Computed values

ordered Ge₀.₅Si₀.₅O₂ in Cmmm, no. 65 by SevenNet-0 (machine-learned potential) => E_form -2.13 eV atom⁻¹
ordered Cs₁.₅Rb₀.₅N₃I in P4, no. 75 by r²SCAN => E_form -0.76 eV atom⁻¹
intermetallic LaCo₂Ga₅ in Immm, no. 71 by r2SCAN+rVV10 => E_form -0.43 eV atom⁻¹
CNV₂W₂ in I4̄m2, no. 119 by WC (remark: doubtful: it includes the strain energy of another functional's geometry) => E_form -0.52 eV atom⁻¹
intermetallic Co₅Ni in P4/mmm, no. 123 by HSE => E_form -0.15 eV atom⁻¹
La3ScO in Pm-3m by LDA => E_form -1.29 eV atom⁻¹
Cl₄ORbV in C2, no. 5 by SOGGA => E_form -1.61 eV atom⁻¹
CsRb2TlCl4 in P2/m by GGA-PBEsol => E_form -1.74 eV atom⁻¹
intermetallic Ru₃RhSn₈ in P422, no. 89 by r²SCAN => E_form -0.17 eV atom⁻¹
VW2N3 in P-62c by vdW-DF-cx (remark: doubtful: it includes the strain energy of another functional's geometry) => E_form -0.95 eV atom⁻¹
sodium actinium yttrium sulfide (Na₂AcYS₄) in P2/m, no. 10 by rVV10 (remark: doubtful: it includes the strain energy of another functional's geometry) => E_form -1.96 eV atom⁻¹
intermetallic YZrCu₂Ga₂ in P6̄m2, no. 187 by LDA => E_form -0.55 eV atom⁻¹